Within HISS, TaMoN2 (space group Pmm2) (Pmm2 order with 33% unlike pairs) (remark: doubtful: it includes the strain energy of another functional's geometry) is found to have an energy per atom referenced to the Pmm2-ordered phase with 17% unlike pairs of -1.817 meV/atom.